DFT results

crystal & symmetry & system & method & remark & result \\
\hline
a single Ir adatom at an A step (with a square microfacet), with W in every second site of its edge, of Ir(111) & - & - & r²SCAN+rVV10 & this method missed its lab check on metal adatoms; the added element's arrangement is assumed & adsorption energy at the base of the step, with respect to an isolated atom (negative means binding) -7.520 eV \\
vapor-phase conversion of Ru(CH2CHCHCH2)(CO)2 into RuH(CH2CHCHCH2)(SiHCl2)(CO)2 via SiH2Cl2 oxidative addition & - & - & ωB97X-D3(BJ) & a species has a lower, rearranged form; the path may end in a higher isomer of the product & Ru Hirshfeld charge (product) 0.25 e \\
gas-phase dissociative ionization e⁻ + CH2=C=CH2 → CH2C≡CH⁺ + H + 2 e⁻ & - & parent molecule: allene & ωB97M-V//ωB97X-D3(BJ) & - & thermodynamic threshold (T = 0 K) 12.49 eV \\
NbRh3 & P63/mmc & - & r²SCAN + SOC + Boltzmann transport & the same calculation in r2SCAN missed its lab check & ρ_a(373 K), phonon-limited 15.0 μΩ cm; electrical resistivity due to phonon scattering at 373 K, current along c 14.0 μΩ cm; average electrical resistivity over crystal directions at 373 K, phonon scattering only 14.6 μΩ cm \\
loss of H⁻ from ReH2 on gas-phase electron attachment to leave neutral ReH & - & - & CCSD(T)//ωB97X-D3(BJ) & not checked against measurements; a ground state's spin is unsure & thermodynamic threshold (T = 0 K) 1.88 eV \\
zircon-type HfSiO4 & - & antisite silicon on the hafnium sublattice (Si_Hf), charge 0, atom: O with 2 Si at 1.65 to 1.77 Å and 1 Hf at 2.16 Å, 1.8 Å from the defect & r²SCAN & - & net Bader charge on O in the ground state -1.57 e; change in O Bader charge relative to the perfect crystal -0.09 e \\
low-density amorphous InGaZnO4 (4.75 g/cm³) & - & O atom (bonded to 3 In; 3.42 Å from the defect) at an O vacancy holding two H (charge +2; as one H on metal and a hydroxyl; the missing O was bonded to 2 In and 1 Zn; nearest metals In at 2.0 Å, Zn at 2.5 Å, Zn at 2.8 Å, Zn at 3.7 Å and Ga at 4.0 Å) & r²SCAN & such values missed their lab check; a learned potential made the glass; includes a lasting rearrangement of the glass & NQCC C_Q for ¹⁷O 5.51 MHz; EFG asymmetry parameter η 0.29 \\
amorphous In2O3 & - & In atom (neighbours O at 2.05, 2.11, 2.16 and 2.28 Å; H at 1.88 Å; nearest metal In at 3.10 Å; 1.88 Å from the defect) at an O vacancy holding one H (charge +1; as H on metal; the missing O was bonded to 4 In; nearest metals In at 2.2 Å, In at 2.2 Å, In at 2.4 Å, In at 2.6 Å and In at 3.6 Å) & LAK on r²SCAN geometries & such values missed their lab check, which had only other elements; a learned potential made the glass; includes a lasting rearrangement of the glass & ¹¹⁵In quadrupolar coupling constant C_Q -191 MHz; EFG asymmetry parameter η 0.49 \\
OH-terminated amorphous Al2O3 (7.2 OH nm⁻²) & - & reaction [C2H5S]* + Mo(CO)6 → [C2H5S]Mo(CO)5* + CO at a full inhibitor layer of ethanethiol (bound by EtSH + OH* → C2H5S* + H2O; 4.5 per nm²), 1.11 nm² surface unit cell, gas-phase pressure of 10 Pa & transition-state theory on optB88-vdW//r²SCAN+rVV10 & not checked against measurements; one patch of a glass that a learned potential made; the slab has a lower form; with estimated vibrations & Arrhenius activation energy of the reaction from the adsorbed state at 250 °C 1.16 eV; log10[k(250 °C)/s⁻¹] for the adsorbed precursor state reacting 1.6; lg(k_rev/s⁻¹), T = 250 °C 8.9; log10 of the fraction of impinging molecules that react at 250 °C -10.1 \\
Ga2Se3 monolayer (α-In2Se3 prototype) & - & at +2% biaxial strain, uniform polarization reversal at fixed lattice, starting with the fourfold metal below and sixfold above, s is the path length over all atoms & r²SCAN+rVV10 & not checked against measurements & energy relative to the start at s = 0.29 Å 4.0 meV per 5-atom cell; energy relative to the start at s = 0.58 Å 12.8 meV per 5-atom cell; energy relative to the start at s = 0.88 Å 20.9 meV per 5-atom cell; energy relative to the start at s = 1.13 Å 22.1 meV per 5-atom cell; energy relative to the start at s = 1.48 Å 14.4 meV per 5-atom cell; energy relative to the start at s = 1.74 Å 6.6 meV per 5-atom cell \\
bare Cu(111) & - & Cl atom (in Cl3MoO; bonded to Mo, and to 2 Cu of the surface) of reacted MoOCl4 (split into Cl3MoO (on Cu) and Cl (on Cu)), coverage 1.14 per nm² & PBEsol ΔSCF on r²SCAN+rVV10 geometries & not checked against measurements; other products may be lower & Cl 2p3/2 binding energy shift relative to Cl bonded to Mo in gas-phase MoOCl4 (work function of the adsorbate-free surface added) -2.37 eV \\
gas-phase reaction CH2CHOH → C2H2 + H2O & - & - & r²SCAN-D4//PBE0-D3(BJ) & not checked against measurements & enthalpy of reaction at 298 K 141.4 kJ/mol \\
2H-WSe2 & - & chlorine dopant on a selenium site (Cl_Se) & HSE & a further charge may be stable; this method missed its lab check & highest stable defect charge state 1 e; lowest stable charge state q 0.00 e \\
(101) surface of α-cristobalite SiO2 with 4.9 Q³ silanols/nm² & - & band of the bend of OH bonded to Hf and Si (one mode per cell) at the reacting site before the step O-HfCl3* + N2H4 → O-HfCl2(NHNH2)* + HCl (earlier: HfCl4 binds at O-H and loses Cl as HCl), 1.6 nm² supercell & GGA-PBEsol & such values missed their lab check in r2SCAN+rVV10 & band position (harmonic approximation) 1152 1/cm \\
first transition state in the aqueous cleavage of the Si-O bond of Si(OH)3-OTi(OH)3 (a cluster model of a silicate of Ti) by F⁻ & - & 3 further explicit waters, etchant at 1 mol/L, associative path; at this point: Si-F forms & B3LYP-D4/C-PCM & - & Si-O bond distance (bond to the leaving group) 1.634 Å; imaginary frequency magnitude 171 1/cm; Si-F distance (forming bond) 2.192 Å; attack angle relative to the bond to the leaving group 83 degrees \\
nitrogen-on-oxygen substitutional defect in amorphous indium-gallium-zinc oxide (In:Ga:Zn molar ratio of 3:2:1) & - & site: O, original coordination: 2 Ga (1.85, 1.97 Å) + 2 In (2.25, 2.63 Å), Fermi level: CBM, reference states: ½N2 and ½O2 & DD-PBE0 & a learned potential made the glass; not checked against measurements, and a related check on crystals missed; one site in one model & energy required to form the defect in charge state +1 6.24 eV \\
interstitial H near the interface of SiO2 with the ±c faces of 4H-SiC & - & 2.4 Å into the 4H-SiC from interface 2, the C face, (000-1), of 4H-SiC against SiO2, bonded to 1 C + 1 Si at charge +1, bonded to 1 C at charge -1 & r²SCAN & one site in one model; the same calculation in HSE06 missed its lab check & 0/-1 CTL referenced to the 4H-SiC VBM 1.71 eV \\
*Al(CH3)ClF → *Al(CH3)F + *Cl on the Al/Ir-terminated IrAl(110) facet & - & - & harmonic transition-state theory on r²SCAN+rVV10//rev-vdW-DF2 & the same calculation in rev-vdW-DF2 missed its lab check on barriers & log₁₀ of the forward rate constant k_f (s⁻¹) at 200 °C 9.7; log₁₀ of the forward rate constant k_f (s⁻¹) at 300 °C 10.2; log₁₀ of the forward rate constant k_f (s⁻¹) at 400 °C 10.6; log10 of the reverse rate coefficient in s⁻¹ per surface site at 300 °C, for unit coverages of the reacting species 10.3; common logarithm of the reaction probability per molecule striking the surface from the gas at 300 °C 0.0 \\
NiCp(NO) adsorbed on Ni/Si-terminated NiSi(111) & - & - & rev-vdW-DF2 & - & ΔZPVE on adsorption -0.02 eV; Bader charge on the adsorbate (net) -1.98 e; change in work function due to adsorption of one adsorbate per 1.16 nm² -0.60 eV; ω_max of the adsorbate (harmonic) 3159 1/cm \\
ordered Sc0.125Al0.875N & Cm & zirconium dopant on an aluminum site (Zr_Al), chemically ordered alloy, 2a site, 4 N neighbors, mean bond length 1.91 Å & r²SCAN with HSE06 band edges & such peaks were too low in GaN; this method missed its lab check on levels & emission peak energy for radiative hole capture in charge state 0 3.48 eV \\
B in place of one Mo atom 1.7 Å below the Si-terminated hexagonal MoSi2(10-11) surface & - & B relaxes off the site & rev-vdW-DF2 & this method missed its lab check on pure metals & substitutional impurity formation energy (μ_B set by gaseous BH3 minus 3/2 H2, μ_Mo by bulk solid Mo) 1.53 eV \\
OH-terminated amorphous HfO2 (6.7 OH nm⁻²) & - & MoCl5 adsorbed on a full inhibitor layer of bis(dimethylamino)dimethylsilane (bound by SiMe2(NMe2)2 + H* → SiC4H12N* + C2H7N; 1.7 per nm²), 1.19 nm² surface unit cell & transition-state theory on HSE06-D3(BJ)//r²SCAN+rVV10 & not checked against measurements; its electronic state is in doubt; one patch of a glass that a learned potential made; with estimated vibrations & Arrhenius E_des for intact molecular desorption at 400 °C 0.75 eV; lg(k_des/s⁻¹), molecular desorption, T = 250 °C 9.3; lg(k_des/s⁻¹), molecular desorption, T = 400 °C 11.0; lg(k_des/s⁻¹), molecular desorption, T = 550 °C 12.0 \\
the reaction SiI* + H* → HI* + Si* on Si-terminated IrSi(011) (axes b < a < c) & - & - & r²SCAN+rVV10//rev-vdW-DF2 & the same calculation in rev-vdW-DF2 missed its lab check; an adsorbate has partly split; no saddle, and the path may rise further; the top lies below the separated reactants or products & proposed-path barrier height with the reactants adsorbed far apart as the zero of energy 1.30 eV \\
gas-phase reaction Si(CF3)(OMe)3 → Si(CF3)(OMe)2 + OMe & - & - & PBE0-D3(BJ) & not checked against measurements & bond dissociation enthalpy (BDE) at 298 K 481.7 kJ/mol; entropy of reaction at 298 K and 1 bar 191 J/(mol K) \\
TiN(100) (clean surface) & - & reaction [C6H6N]* + WCl5 → Cl* + [C6H6N]WCl4 at a full inhibitor layer of aniline (bound by aniline → C6H6N* + ½ H2; 4.5 per nm²), 1.78 nm² surface unit cell & rev-vdW-DF2//r²SCAN+rVV10 & not checked against measurements; in the adsorbed product the ligand only bridges to the surface & reaction energy to the adsorbed products, relative to the separated reactants -1.40 eV \\
cerium-doped Hf0.5Zr0.5O2 in the polar Pca2_1 phase, Ce on 6.25% of cation sites & - & coherent with the (001) plane of the polar phase at 0% biaxial strain, in its own most stable orientation, one SQS supercell (Hf15Zr15Ce2O64) & GGA-PBEsol & not checked against measurements & relative energy (polar Pca2_1 film = 0) 0.0 meV per formula unit \\
TiBr4(ads) + AlH3(ads) → AlH3Br(ads) + TiBr3(ads) on Al-terminated γ-TiAl(110) & - & - & RPBE//rev-vdW-DF2 & this method puts whole depositions too far uphill; a bond is so stretched that an adsorbate may be little more than its pieces; may include the slab's own magnetism & reaction energy for separately adsorbed reactants and products -0.49 eV \\
gas-phase dissociation Si(O)Me⁻ → SiO + CH3⁻ & - & - & ωB97M-V//ωB97X-D3(BJ) & not checked against measurements & ΔE_diss(0 K) 2.73 eV \\
the reaction Mo(acac)* → Mo(CH3C(O)CC(CH3)O)* + H* on Mo(110) & - & acac: acetylacetonate & rev-vdW-DF2 & - & r(C···H) of the scissile bond in the transition structure 1.59 Å; transition-state imaginary-mode wavenumber with immobile slab atoms, sign dropped 990 1/cm; q_ads(TS), net Bader charge -1.30 e; zero-point energy contribution to the forward activation barrier -0.12 eV \\
Mo_Zr point defect in suspended monolayer 1T-ZrSe2 & - & - & dielectric-dependent range-separated hybrid r²SCAN & - & stable charge state at midgap Fermi level -1 e; most positive thermodynamically stable charge 1 e; minimum stable defect charge q_min -1 e \\
gas-phase reaction RhCp(CO)(NMe3) → RhCp(CO) + NMe3 & - & - & PBE0-D3(BJ) & not checked against measurements; a ground state's spin is unsure & bond dissociation enthalpy (BDE) at 298 K 136.5 kJ/mol; entropy of reaction at 298 K and 1 bar 180 J/(mol K) \\
amorphous Si28B24N54C8H10 cell representing SiBCN with 8 at.% H & - & reaction Si-N + H2 → Si-H + H-N of one molecule with one Si-N bond, at one 1.74 Å bond picked as typical, with the attacked Si bonded to 4 N, and the leaving N to 1 B and 2 Si at angles of 116° and 121° to the bond, with the molecule beside it, before it reacts & r²SCAN+rVV10 & the glass is a bond-switching model; other bonds change too & Si–N distance (attacked atom to leaving atom) 1.74 Å; internuclear distance r between the target silicon and the molecule's hydrogen atom that attacks it 2.52 Å; H–H separation between the attacking and transferring atoms of the molecule 0.75 Å; d(N_leaving–H_transferred) 3.26 Å \\